Simulation summary

* the gas-phase protolysis MoO2F2 + HN(CH3)2 → MoO2(N(CH3)2)F + HF: ωB97M-V//ωB97X-D3(BJ) (remark: this method missed its lab check on activation energies) activation enthalpy at 298 K (from separated reactants, singlet path) 23.7 kJ/mol
* Si–N bond cleavage by aqueous H2PO4⁻ in the silicon nitride cluster model Si(NH2)(OH)2-N(SiH3)2, 3 added explicit waters, c(etchant) = 1 mol/L, along the associative path: PBE0-D3(BJ)/SMD//B3LYP-D4 (remark: this method missed its lab check; probably overstates the barrier, as another protonated group would leave first; ωB97M-V's Si-N barriers are far below those from measured etch rates) Gibbs energy barrier at 25 °C (largest rise from the reactants or any minimum reached first) 36.5 kJ/mol, log10 of the Eyring rate per bond in s⁻¹ (25 °C, 1 mol/L of etchant) 6.4
* the gas-phase protolysis W(CH3O)2Br3 + CH3OH → W(CH3O)3Br2 + HBr: ωB97X-D3(BJ) W-Br distance (reacting bond in the first reactant) 2.39 Å, W-Br Mayer bond order (reacting bond in the first reactant) 1.17, Hirshfeld charge on the W in the first reactant 0.57 e, H-O distance (reacting bond in the second reactant) 0.96 Å, H-O Mayer bond order (reacting bond in the second reactant) 0.98
* gaseous BMe3(PMe3), name: trimethyl(trimethylphosphine)boron: binary-encounter-Bethe (BEB) theory on G0W0 levels//ωB97X-D3(BJ) (remark: not checked against measurements) total electron-impact ionization cross section at 70 eV 26.2 Å², total electron-impact ionization cross section at 100 eV 25.0 Å², total electron-impact ionization cross section at 200 eV 19.3 Å², total electron-impact ionization cross section at 500 eV 11.0 Å², total electron-impact ionization cross section at 1000 eV 6.62 Å²
* subsurface hydrogen occupying an interstitial position in Si-terminated TaSi2(10-12), least strongly bound atom of the H adlayer (9.8 nm⁻², 10 per cell), lowest-energy site at a depth of up to 2.15 Å, other adatoms remaining on the surface: r2SCAN+rVV10 on rescaled rev-vdW-DF2 geometries (remark: the same calculation in rev-vdW-DF2 missed its lab check on pure metals; metastable, as a structure with another adatom moved lies lower; reference state: metastable, as a structure with another adatom moved lies lower) energy relative to H on the surface 1.04 eV
* Ti2AlN in No. 194, one F atom captured by the Ti monovacancy, F coordination: 1 Al + 2 Ti: RPBE on rescaled r2SCAN geometries (remark: not checked against measurements) binding energy of interstitial F to the vacancy (positive if they attract, without zero-point energy) 0.94 eV, binding energy of interstitial F to the vacancy (positive if they attract, with zero-point energy from r2SCAN) 0.91 eV
* amorphous InGaZnO4 (cooled at 270 K/ps), hydroxyl's O at interstitial H (charge -1; with two electrons trapped on metals): LAK ΔSCF on r2SCAN geometries (remark: a learned potential made the glass; without the cell's charged background, about 0.2 eV higher per unit of positive charge; some sites may ionize in a larger cell; some sites aren't minima in HSE06; most sites include a lasting rearrangement of the glass; most sites are probably less stable than at charge +1) core-level O 1s binding-energy shift (relative to its element's mean in the defect-free film, mean over the 5 sites where it's bonded to 1 In and 2 Zn) 1.33 eV
* SiH3SiH2SiH2 adsorbed on Si-terminated Mo3Si(110) precovered with 3.7 PF3 per nm², 1.35 nm² cell: r2SCAN+rVV10//rev-vdW-DF2 (remark: the same calculation in rev-vdW-DF2 missed its lab check on clean surfaces) formation energy (against SiH4(g) and H2(g)) -1.43 eV
* NiSi2 in Fm-3m, F trapped at a vacancy of Ni, F next to 2 Si, one Si atom moved from its own site to a site of Ni, including the vacancy's formation, F taken from F2 gas, removed Ni referred to the pure element: r2SCAN+rVV10 on rescaled r2SCAN geometries (remark: not checked against measurements) solution energy (without zero-point energy) 1.28 eV, solution energy (with zero-point energy from r2SCAN) 1.30 eV
* CH3 adsorbed on Si-terminated NbSi2(10-12) precovered with 7.8 CH3 per nm², 1.53 nm² cell: r2SCAN+rVV10//rev-vdW-DF2 (remark: the same calculation in rev-vdW-DF2 missed its lab check on clean surfaces; the surface itself rearranges; the layer rearranges into a higher form than its reference, and a lower one may exist; may include a further rebuilding of the surface) adsorption energy (negative if bound) -1.43 eV, change in adsorption energy from the clean surface (positive if weaker) 1.09 eV
* hexagonal lanthanum oxide in No. 164, hydrogen–oxygen complex (H_i–O_i), charge +1, at a 6-fold site of O, C1 symmetry, local vibrational mode: the 3rd highest of 4, mainly a stretch of O-O: r2SCAN (remark: its lab check passed, but had no case like this) harmonic wavenumber 915 cm-1, harmonic wavenumber (¹⁸O in place of ¹⁶O at the defect's O) 890 cm-1, harmonic wavenumber (¹⁸O in place of ¹⁶O at an O 1.46 Å from the defect's O) 889 cm-1
* the gas-phase ligand exchange NbH3Cp2 + AlCl3 → NbH2Cp2Cl + AlHCl2: transition-state theory with Eckart tunneling on PBE0-D3(BJ)//ωB97X-D3(BJ) (remark: not checked against measurements; overstated, as the saddle lies below the reactants; the pair may be trapped as a complex) log10 of the rate constant in cm³ molecule⁻¹ s⁻¹ (100 °C, high-pressure limit) -18.3, log10 of the rate constant in cm³ molecule⁻¹ s⁻¹ (200 °C, high-pressure limit) -16.3, log10 of the rate constant in cm³ molecule⁻¹ s⁻¹ (300 °C, high-pressure limit) -15.1, log10 of the rate constant in cm³ molecule⁻¹ s⁻¹ (400 °C, high-pressure limit) -14.7
* Zn4SeS3 in P-43m, Co on Zn's site, an ordered alloy: r2SCAN with HSE06 band edges (remark: this method missed its lab check on levels) zero phonon line (hole capture at charge -1) 2.53 eV, relaxation energy (hole capture at charge -1) 0.27 eV, mean phonon energy (hole capture at charge -1) 26 meV, lower bound on the Huang Rhys factor (hole capture at charge -1) 10.3, classical barrier to nonradiative capture (hole capture at charge -1) 4.83 eV, emission width at 300 K (hole capture at charge -1) 0.29 eV
* alpha-alumina, carbon–carbon complex (C_O–C_O), charge -1, spin 1/2, about C1 symmetry, nucleus: Al with 5 O at 1.81 to 2.12 Å and 1 C at 1.99 Å, 1.99 Å from the atom with the most spin: PBEsol on HSE06 geometries quadrupole coupling eQVzz/h of ²⁷Al -12.1 MHz, net spin on the atom (in its Voronoi cell) 0.013 electrons
* single interstitial Pd atom in a-Ta50N32O18, largest-void insertion with ionic relaxation, mean of the per-site values: r2SCAN (remark: this method missed its lab check; a learned potential made the glass; the glass settled further at some sites; other atoms move most in some hops; single hops understate the barrier to diffusion) barrier of the easiest single hop 1.26 eV, solution energy at the easiest hop's saddle (against bulk Pd) 2.18 eV
* reaction Me-amd* → CH3NC(CH3)NCH2* + H* on Al-terminated NiAl(100), Me-amd: N,N'-dimethylacetamidinate: harmonic transition-state theory on r2SCAN+rVV10//rev-vdW-DF2 (remark: the same calculation in rev-vdW-DF2 missed its lab check on barriers) log10 of the forward rate constant in s⁻¹ (200 °C) 6.9, log10 of the forward rate constant in s⁻¹ (300 °C) 7.9, log10 of the forward rate constant in s⁻¹ (400 °C) 8.7, log10 of the backward rate constant in s⁻¹ (300 °C, per site at unit coverages) 3.8
* diffusion of the pair of substitutional Sn and a vacancy on Ni sites along the (110) twin boundary in MnP-type NiSi: RPBE (remark: not checked against measurements; the defect's lowest form includes an antisite, and might come apart; a path might leave an antisite behind) migration barrier (along [001]) 2.22 eV, migration barrier (along [1-10]) 2.22 eV, migration barrier in the easiest direction minus the bulk's 0.01 eV, migration barrier in the easiest direction minus the bulk's, plus the segregation energy -1.03 eV
* hydrogen-passivated Si0.5Ge0.5(100)-2×1 surface with a single H bonded to every dimer atom, etch step (*GeH)(*Si)2Si(OH) + H2O(g) → (*GeH)(*Si)Si(OH)2 + *SiH (H2O breaking the Si-Si back bond), Si site with initial bond lengths Si–O 1.66 Å, Si–Si 2.35 and 2.36 Å, Si–Ge 2.47 Å, cleavage of the 2.36 Å bond, 1.22 nm² surface cell: r2SCAN+rVV10 (remark: one random arrangement of the alloy) change in the cell's outward dipole (at the transition state, from the surface before the step) 0.25 e Å, Hirshfeld charge of the reacting O atom (at the transition state) -0.14 e, Hirshfeld charge of the reacting H atom (at the transition state) 0.09 e, change in the cell's outward dipole (with the products adsorbed, from the surface before the step) 0.03 e Å
* initially clean (100) surface of ZrN after 7.2 N per nm² have each been replaced by 2 O, removal of one surface atom as ZrO2(g), surface area of 0.84 nm² per cell: rev-vdW-DF2//r2SCAN+rVV10 (remark: not checked against measurements; a rebuilt layer, which a real surface needn't reach; an upper bound) removal energy (at the easiest site found, with any ligands taken from the surface) 7.77 eV
* layered hexagonal (held flat) AlN with Mg on 12.5% of the cation sites and Zr on 12.5% of the cation sites, with the dopants filling whole columns along c, no external stress, supercell composition Al36Mg6Zr6N48: r2SCAN+rVV10 mean Bader charge of Al 2.52 e, mean Bader charge of Zr 2.32 e, mean Bader charge of Mg 1.71 e, mean Bader charge of N -2.39 e
* Al4Sb3As in P-43m, Bi on Al's site, an ordered alloy: HSE06 (remark: spin-orbit coupling matters here, and is left out) transition level above valence band (+1/0) 0.58 eV, transition level below conduction band (+1/0) 0.85 eV
* vacancy-compensated antipolar Pbca-ZrO2 (6.25 cation% La, 6.25 cation% Sc, 3.12% of O sites vacant), cell and ions relaxed to zero stress, single Zr28La2Sc2O62 SQS cell: HSE06 on r2SCAN+rVV10 geometries (remark: not checked against measurements; a more distorted form of the stress-free polar phase is lower) highest filled level relative to the polar Pca21 phase's (aligned at the anions) -0.10 eV, lowest empty level relative to the polar Pca21 phase's (aligned at the anions) -0.04 eV
* the reaction H2* → 2 H* on Rh(211) precovered with 2.2 (EtCp) per nm², 1.78 nm² cell: RPBE//rev-vdW-DF2 (remark: the layer rearranges into a higher form than its reference, and a lower one may exist; the search may have missed a lower arrangement of the layer; it binds differently on the clean surface; the clean surface's cell may differ in width) energy of the transition state less that on the clean surface, both relative to the gas 0.66 eV
* α-quartz SiO2(10-10) (vicinal silanol density 7.6 nm⁻²), C atom (in C5H16NSi, which has no bond to the surface; bonded to 3 H and N; one of 2 alike) of reacted SiMe3(NMe2) (turned into C5H16NSi (with H from the slab, with no bond to the surface)), coverage = 0.76/nm2: r2SCAN ΔSCF on r2SCAN+rVV10 geometries (remark: not checked against measurements; other products may be lower) core-level C 1s binding-energy shift (relative to C bonded to 3 H and N in gaseous SiMe3(NMe2)) 0.99 eV, initial-state part of the C 1s shift (relative to C bonded to 3 H and N in gaseous SiMe3(NMe2)) 1.73 eV, final-state (screening) part of the C 1s shift (relative to C bonded to 3 H and N in gaseous SiMe3(NMe2)) -0.74 eV
* supported Ti_5 cluster on bare GaN(10-10), non-reacted adsorption configuration: r2SCAN+rVV10 (remark: this method missed its lab check; rests on an intact structure that is metastable against reacting with the surface) energy of the heaped or upright form less the flat-lying form 0.48 eV
* hydrogen loss from adsorbed CH3CH2I (CH3CH2I* → CH2CH2I* + H*) on the Ir(111) slab carrying 1.9 preadsorbed C5H4Me groups per nm², in-plane cell area 1.61 nm²: RPBE//rev-vdW-DF2 (remark: further bonds break past the saddle) reverse activation barrier from the separately adsorbed products 0.21 eV
* silicon, gold–tin complex (Au_Si–Sn_Si), charge 0, spin 1/2, about Cs symmetry, nucleus: Sn with 3 Si at 2.54 to 2.55 Å and 1 Au at 2.67 Å, part of the defect, 3.83 Å from the atom with the most spin: HSE06 net spin on the atom (in its Voronoi cell) 0.003 electrons, net s spin on the atom (in its PAW sphere) -0.002 electrons, net p spin on the atom (in its PAW sphere) -0.003 electrons, net d spin on the atom (in its PAW sphere) 0.005 electrons, net f spin on the atom (in its PAW sphere) 0.001 electrons
* a 3-atom Pd cluster on TiN(111), with a full layer of F in the places of the next N, unreacted with the surface: RPBE (remark: the same calculation in r2SCAN+rVV10 missed its lab check; rests on an intact structure that is metastable against reacting with the surface; an idealized termination) energy of the heaped or upright form less the flat-lying form 0.01 eV
* fluorinated m-HfO2(001) with 7.6 bridging F/nm², O atom (bonded to Ru, and to Hf of the surface) of intact adsorbed RuO4, coverage = 0.95/nm2: HSE06 ΔSCF on r2SCAN+rVV10 geometries (remark: not checked against measurements; one of several forms of this termination; the surface is metastable, as it has a lower form; less sure, as electrons probably drifted into a level that the hole pulls down) core-level O 1s binding-energy shift (relative to O bonded to Ru in gaseous RuO4) -0.94 eV
* orthorhombic (Pca2_1) ZrO2(111) ferroelectric capacitor with Ru(0001) electrodes at zero bias, 6 cation planes thick, hcp Ru strained to fit the film, abrupt single-domain model, polarization counted from cubic fluorite, polarized from bottom to top, with one O vacancy just above cation plane 1 from the bottom (by its place in the cubic fluorite), on a site that is fourfold in the bulk, one per 46 Å², neutral cell, planes counted from the interface that the polarization points away from: r2SCAN+rVV10 (remark: not checked against measurements) out-of-plane polar cation-anion offset in cation plane 1 -0.14 Å, out-of-plane polar cation-anion offset in cation plane 2 0.20 Å, out-of-plane polar cation-anion offset in cation plane 3 0.18 Å, out-of-plane polar cation-anion offset in cation plane 4 0.19 Å, out-of-plane polar cation-anion offset in cation plane 5 0.19 Å, out-of-plane polar cation-anion offset in cation plane 6 0.24 Å
* gaseous Al(O2CH), name: (formato)aluminium: G0W0@ωB97X-D3(BJ)//ωB97X-D3(BJ) (remark: not checked against measurements) binding energy of occupied level 8 (counted from the highest, with levels of like energy grouped) 31.2 eV, binding energy of occupied level 9 (counted from the highest, with levels of like energy grouped) 34.4 eV
* free-standing ZrO2 slab (parent phase: polar orthorhombic Pca21, orientation: (011), cation layers: 6), polar axis: c, adsorbates: none: one-shot HSE06 on r2SCAN+rVV10 orbitals and geometries (remark: not checked against measurements) energy of the crystal that it was cut from relative to the bulk monoclinic (P21/c) phase 62.4 meV per cation